DFT results

## NaBaScSi2O7 (space group P21/m)
HSE06 results
calculated band gap: 6.44 eV

## KNa2BN2 (space group I4/mmm)
r²SCAN results
density: 2.28 g/cm³
energy above competing phases: -36 meV/atom
cohesive energy: 3.79 eV/atom